{"formula": "yttrium iridium oxide (YIrO4)", "sg": "P21/c, #14", "xc": "DFT (r2SCAN)", "magnetic moment [μ_B/atom]": 0.00}
{"formula": "potassium yttrium indium selenide (KY3In2Se6)", "sg": "C2/m, #12", "xc": "DFT (r2SCAN)", "magnetic moment [μ_B/atom]": 0.00}
{"formula": "platinum titanium oxide (PtTi2O6)", "sg": "P42/mnm, #136", "xc": "r2SCAN+U", "magnetic moment [μ_B/atom]": 0.00}
{"formula": "Th4RhSn4", "sg": "P-43m", "xc": "DFT (r2SCAN)", "magnetic moment [μ_B/atom]": 0.00}
{"formula": "TiNbPt3", "sg": "I4mm", "xc": "DFT (PBEsol)", "magnetic moment [μ_B/atom]": 0.00}
{"formula": "Ca2Ti3O8", "sg": "C2/m", "xc": "DFT (r2SCAN)", "magnetic moment [μ_B/atom]": 0.00}
{"formula": "Na2Si4O9 (sodium tetrasilicate)", "sg": "P-1, #2", "xc": "r2SCAN+rVV10", "magnetic moment [μ_B/atom]": 0.00}
{"formula": "vigezzite (calcium metaniobate)", "xc": "DFT (r2SCAN)", "magnetic moment [μ_B/atom]": 0.00}
{"formula": "Cd2GeTeSe3", "sg": "P1, #1", "xc": "r2SCAN+rVV10", "magnetic moment [μ_B/atom]": 0.00}
{"formula": "barium calcium copper silicide (Ba2CaCu2Si2)", "sg": "Immm, #71", "xc": "r2SCAN+rVV10", "magnetic moment [μ_B/atom]": 0.00}
{"formula": "BiAlTeO6", "sg": "Pna21, #33", "xc": "DFT (r2SCAN)", "magnetic moment [μ_B/atom]": 0.00}
{"formula": "Ir8Pd3Hg3CdGa3Al6", "sg": "P4mm", "xc": "DFT (r2SCAN)", "magnetic moment [μ_B/atom]": 0.00}
{"formula": "Rb6BaCa4Zr3O14", "sg": "C2/m", "xc": "DFT (r2SCAN)", "magnetic moment [μ_B/atom]": 0.00}
{"formula": "La4Ge2N", "sg": "I4/mmm, #139", "xc": "DFT (r2SCAN)", "magnetic moment [μ_B/atom]": 0.00}
{"formula": "Zr-Zn-Ga compound ZrZnGa2", "sg": "P4/mmm, #123", "xc": "DFT (r2SCAN)", "magnetic moment [μ_B/atom]": 0.00}
{"formula": "CdS (cadmium sulfide)", "sg": "P63/mmc, #194", "xc": "r2SCAN+rVV10", "magnetic moment [μ_B/atom]": 0.00}
{"formula": "TaMoGeB2", "sg": "Pmmn, #59", "xc": "DFT (r2SCAN)", "magnetic moment [μ_B/atom]": 0.00}
{"formula": "ordered BaSc2OsSn0.5Ge0.5", "sg": "Pmma, #51", "xc": "DFT (r2SCAN)", "magnetic moment [μ_B/atom]": 0.00}
{"formula": "B2 iron monosilicide", "xc": "DFT (PBEsol)", "magnetic moment [μ_B/atom]": 0.00, "measured": "FeSi (phase not stated): saturation moment per atom 0.1 μB (5 K, disordered alloy, per Fe atom, magnetisation measurements)"}
{"formula": "scandium cobalt arsenide (Sc2CoAs)", "sg": "Pmmn, #59", "xc": "DFT (r2SCAN)", "magnetic moment [μ_B/atom]": 0.00}
{"formula": "calcium tin telluride (CaSnTe2)", "sg": "I41/amd, #141", "xc": "r2SCAN+rVV10", "magnetic moment [μ_B/atom]": 0.00}
{"formula": "thortveitite-type yttrium disilicate", "xc": "DFT (r2SCAN)", "magnetic moment [μ_B/atom]": 0.00}
{"formula": "Ru-Pt compound RuPt2", "sg": "P-3m1, #164", "xc": "DFT (r2SCAN)", "magnetic moment [μ_B/atom]": 0.00}
{"formula": "K3BaSc4AsSe7", "sg": "Cm, #8", "xc": "DFT (r2SCAN)", "magnetic moment [μ_B/atom]": 0.00}
{"formula": "RbBe2Al7V2O18", "sg": "R-3m, #166", "xc": "DFT (r2SCAN)", "magnetic moment [μ_B/atom]": 0.00}
{"formula": "Y-Sc-Cu compound YScCu2", "sg": "Fm-3m, #225", "xc": "DFT (r2SCAN)", "magnetic moment [μ_B/atom]": 0.00}
{"formula": "NdAlO3 (neodymium aluminate)", "sg": "I4/mcm, #140", "xc": "DFT (r2SCAN)", "remark": "4f moments left out", "magnetic moment [μ_B/atom]": 0.00}
{"formula": "MgZnGaS3Cl", "sg": "P2/c, #13", "xc": "hybrid DFT (HSE06)", "magnetic moment [μ_B/atom]": 0.00}
{"formula": "Sr5V3O12I", "sg": "P63/m", "xc": "DFT (r2SCAN)", "magnetic moment [μ_B/atom]": 0.00}
{"formula": "Ti2VFe6AlSi2", "sg": "Immm", "xc": "r2SCAN+rVV10", "magnetic moment [μ_B/atom]": 0.00}
{"formula": "InGaAl2N4", "sg": "I-4", "xc": "hybrid DFT (HSE06)", "magnetic moment [μ_B/atom]": 0.00}
{"formula": "NiNb2O6 (nickel niobate)", "sg": "P42/mnm, #136", "xc": "hybrid DFT (HSE06)", "magnetic moment [μ_B/atom]": 0.00}